GaIn₃N₄ in P4̄3m, neutral In self-interstitial, vs. pure elements, 32 atoms/cell | DFT (PBE) | defect formation energy 5.6 eV
AsGa₂N in P4̄m2, neutral Ga antisite on the As site, vs. pure elements, 32 atoms/cell | SevenNet-0 (machine-learned potential) | defect formation energy 0.8 eV
Ru₂TaTi in P4/mmm, neutral Ta vacancy, vs. pure elements, 32 atoms/cell | PET-OMAD-S (machine-learned potential) | defect formation energy 1.2 eV
Al₂Cu in P3̄m1, neutral H interstitial, Al-rich limit, 27-atom supercell under +2% (0001) biaxial strain ({111} of the parent cubic lattice) | DFT (PBEsol) (remark: doubtful) | defect formation energy 0.5 eV
Al₃As₂In₃Sb₄ in P3m1, neutral As antisite on the Sb site (site 2 of 4), vs. pure elements, 48 atoms/cell | DFT (r2SCAN) | defect formation energy -0.4 eV
Nb3CN2 in P-6m2, neutral C-on-N antisite, 24-atom cell, from the pure elements | PET-OMat-S (machine-learned potential) | defect formation energy 1.9 eV
gamma-AlLiO₂, neutral Al self-interstitial, vs. pure elements, 32 atoms/cell | DFT (PBE) (remark: doubtful: it includes the strain energy of another functional's geometry) | defect formation energy 5.8 eV
AsGa₃P₂ in Cm, neutral Li interstitial, vs. pure elements, 36 atoms/cell | PET-OMat-S (machine-learned potential) | defect formation energy -0.3 eV
AlN₄Sc₃ in Pm3̄m, neutral Sc vacancy, vs. pure elements, 32 atoms/cell | DFT (PBEsol) | defect formation energy 9.6 eV
LaO₉P₃ in C222₁, neutral O vacancy (site 1 of 5), vs. pure elements, 26 atoms/cell | DFT (PBEsol) | defect formation energy 4.1 eV
HfSSe₃Sn in P3m1, neutral S antisite on the Hf site, vs. pure elements, 24 atoms/cell | r2SCAN+D3(BJ) | defect formation energy 6.2 eV
GePdPtSi in Pmc2₁, neutral Pt antisite on the Pd site, vs. pure elements, 32 atoms/cell | PET-OMAD-S (machine-learned potential) | defect formation energy -0.2 eV
AlInO₃ in R32, neutral O self-interstitial, vs. pure elements, 40 atoms/cell | SevenNet-l3i5 (machine-learned potential) | defect formation energy 1.8 eV
As₃Ga₈P₃Sb₂ in Pm, neutral Ga vacancy (site 6 of 8), vs. pure elements, 32 atoms/cell | DFT (r2SCAN) (remark: doubtful) | defect formation energy 2.8 eV
Li₂NbO₆Ta in R3, neutral Nb vacancy, vs. pure elements, 40 atoms/cell | PET-OMat-S+D3(BJ) (machine-learned potential) | defect formation energy 15.6 eV
As₅Ga₃In₃P in Pmm2, neutral In vacancy (next to 2 As and 2 P), vs. pure elements, 24 atoms/cell | MACE-MPA-0 (machine-learned potential) | defect formation energy 2.5 eV
InN₄Sc₃ in Cmmm, neutral N vacancy (next to 1 In and 5 Sc), vs. pure elements, 32 atoms/cell | PET-OMat-S+D3(BJ) (machine-learned potential) | defect formation energy 3.4 eV
BeAgGaS3 in P-1, neutral Ga vacancy, 36-atom cell, from the pure elements | PET-MAD-S 1.6 (machine-learned potential) | defect formation energy 3.5 eV
low cristobalite (O₂Si), neutral O self-interstitial, O-rich case, periodic cell with 24 atoms | DFT (PBE) (remark: doubtful: it includes the strain energy of another functional's geometry) | defect formation energy 2.0 eV
Ge₇Si in P3m1, neutral F interstitial, Si-rich case, periodic cell with 32 atoms | PET-MAD-S 1.6 (machine-learned potential) | defect formation energy -2.2 eV
HfTa2NbC4 in C2/m, neutral Ta vacancy, 32-atom cell, from the pure elements | DFT (PBEsol) | defect formation energy 5.5 eV
Mg₂SSe in Cm, neutral Mg vacancy (site 6 of 6), vs. pure elements, 36 atoms/cell | MS2 (remark: doubtful: it includes the strain energy of another functional's geometry) | defect formation energy 5.3 eV
GeSb2S4 in R3m, neutral S vacancy (site 2 of 4), 28-atom cell, from the pure elements | PET-OMat-S (machine-learned potential) (remark: doubtful: it includes the strain energy of another functional's geometry) | defect formation energy 1.1 eV
Mg7ZnO8 in C2/m, neutral O vacancy (site 1 of 4), 32-atom cell, from the pure elements | DFT-LDA (remark: doubtful: it includes the strain energy of another functional's geometry) | defect formation energy 7.4 eV